Simulation summary

- gas-phase ion-pair formation e⁻ + OEt → C2H5⁺ + O⁻ + e⁻, parent molecule: ethoxyl radical: r²SCAN-D4//ωB97X-D3(BJ) (remark: not checked against measurements; a structure keeps a stray imaginary mode) thermochemical reaction threshold ΔE(0 K) 10.78 eV
- amorphous InGaZnO₄ quenched at 3 K/ps, O atom (neighbours Ga at 1.84 Å (which has 4 O), Ga at 1.86 Å (4 O), In at 2.18 Å (5 O)), quenched structure 3, no defects, broadening of 1 eV, energy axis shifted so the ZnO peak matches experiment: LAK with a full core hole on r²SCAN geometries (remark: not checked against measurements; a learned potential made the glass) O K-edge XANES peak height (absolute cross section, peak 1 of 2) 1.07 Mb, X-ray absorption cross-section σ at the 2nd of 2 O K-edge peaks 0.32 Mb
- reaction Rh(acac)(cod)* → Rh(cyclo[CH2CH2CHCHCH2CHCHCH])(acac)* + H* on Rh(111) precovered with 5.1 H per nm², 1.57 nm² cell, acac: acetylacetonate, cod: 1,5-cyclooctadiene: r²SCAN+rVV10//rev-vdW-DF2 (remark: the same calculation in rev-vdW-DF2 missed its lab check on clean surfaces' barriers; the slab's lower magnetic state isn't used; it binds differently on the clean surface) transition-state energy relative to that on the clean surface, both referenced to the gas phase 0.22 eV
- amorphous InGaZnO_x (In/Ga/Zn molar ratio 4/2/3), O atom (bonded to 1 In, 1 Ga and 1 Zn at 1.82 to 2.07 Å), sample 3, generated by quenching, no defect introduced: HSE06 on r²SCAN geometries (remark: such values missed their lab check; a learned potential made the glass) C_Q (e²qQ/h) of ¹⁷O 4.47 MHz
- gas-phase negative ion formation via e⁻ + SiHBr₃ → SiBr₃ + H⁻: PBE0-D3(BJ)//ωB97X-D3(BJ) (remark: not checked against measurements) thermochemical reaction threshold ΔE(0 K) 2.93 eV
- otherwise H-passivated Si(001)-2×1 surface with rebonded SB steps, reaction SiH3CH3(g) → SiH2CH3* + H* (dissociative adsorption) at two neighbouring rebonded atoms at a step's foot (bare Si and bare Si), lateral cell area of 4.73 nm²: r²SCAN+rVV10 (remark: the saddle may be that of another motion) zero-point vibrational energy (ZPVE) correction to the barrier height, measured from the adsorbed state -0.03 eV, ZPE correction to the apparent activation barrier, measured from the separated reactants -0.02 eV
- non-resonant production of the fragment ion pair Ni⁻ + C₂H₄⁺ by electron impact on gaseous Ni(C₂H₄): CCSD(T)//ωB97X-D3(BJ) (remark: not checked against measurements; some of this molecule's thresholds have a large triples correction) thermochemical reaction threshold ΔE(0 K) 10.92 eV
- surface-hydroxylated m-HfO₂(001) having 7.6 bridging hydroxyls (OH) per nm² and then taking up 7.6 HF/nm², removal of one surface atom as H2O(g), A = 1.05 nm² per surface cell: r²SCAN+rVV10 (remark: not checked against measurements; a rebuilt layer, which a real surface needn't reach; an upper bound) removal energy at the easiest site found, with any ligands taken from the surface 1.07 eV
- isolated neutral Ni–Cd atom pair, lowest-energy state found, μ > 0 for Cd(δ+) polarity: scalar-relativistic r²SCAN dipole moment at R = 0.7 Å 1.66 D, dipole moment at R = 0.8 Å 2.21 D, dipole moment at R = 0.9 Å 0.82 D, dipole moment at R = 1 Å 0.63 D, dipole moment at R = 1.1 Å -0.01 D, dipole moment at R = 1.2 Å -0.31 D
- gas-phase dissociation InEt2(hmds) → InEt(hmds) + C2H5, hmds: bis(trimethylsilyl)amido: PBE0-D3(BJ)//ωB97X-D3(BJ) (remark: not checked against measurements) BDE(0 K) 2.35 eV
- perovskite SrTiO3 with 3 Ba for Sr in 4 formula units, lowest arrangement found, (111) film at -2% biaxial strain, space group Pm, pseudocubic axes a ≤ b ≤ c, single domain at 0 K and fixed strain: r²SCAN+rVV10 with PBEsol's Born charges and ε∞ (remark: this method missed its lab check; functionals disagree on how polar it is; for one orientation of the dopants; seems to include a switch that may be irreversible; the cell is polar, so this may be a frozen ferroelectric's response; omits the quantum motion that keeps real SrTiO3 non-polar) out-of-plane dielectric constant between fields of ±1 MV/cm 367, electric-field-induced polarisation at 1 MV/cm along the stiffer of the two film-normal directions 5.14 μC/cm2, stored energy density U (E = 1 MV/cm, out of plane, stiffer polarity) 2.45 J/cm³
- gas-phase reaction Ge(nBu)Cl3 → GeHCl3 + C4H8, C4H8: 1-butene: r²SCAN-D4//PBE0-D3(BJ) (remark: not checked against measurements) ΔH_298K for the reaction 137.0 kJ mol⁻¹
- BaMgSi (space group P4/nmm), r2SCAN-optimized geometry: r²SCAN with spin–orbit coupling (remark: its Fermi surface is small, so slight doping could change this greatly) Fermi velocity averaged over the Fermi surface 4.44 ×10⁵ m/s
- gaseous Nb(NtBu)H, name: (tert-butylimido)hydridoniobium: ωB97M-V//ωB97X-D3(BJ) (remark: a ground state's spin is unsure) Nb 4d character of the added electron's orbital in the geometry-optimised anion 65 %, Nb 5s character of the added electron's orbital in the geometry-optimised anion 14 %, N 2p character of the added electron's orbital in the geometry-optimised anion 5 %, H 1s character of the added electron's orbital in the geometry-optimised anion 5 %, excess-electron orbital weight outside the occupied free-atom shells (relaxed anion) 11 %, excess-electron orbital RMS radius (optimised anion) 1.8 angstrom
- insertion SiCl₄(g) + SiF₂(g) → SiCl₃SiClF₂(g): r²SCAN-D4//ωB97X-D3(BJ) 298 K reaction enthalpy -154.1 kJ mol⁻¹
- gaseous CF3CF2CFCF2CF3: ωB97M-V//ωB97X-D3(BJ) (remark: not checked against measurements) adiabatic ionization energy (AIE) including structural rearrangement of the cation 9.25 eV